Computed values

Crystal & Space group & Method & Calculated band gap [eV] \\
\hline
C$_{6}$H$_{6}$BrCuNO$_{4}$ & P2$_{1}$/c & r2SCAN+rVV10 & 1.32 \\
FeO$_{6}$SbSr$_{2}$ & Fm-3m & hybrid DFT (HSE06) & 3.46 \\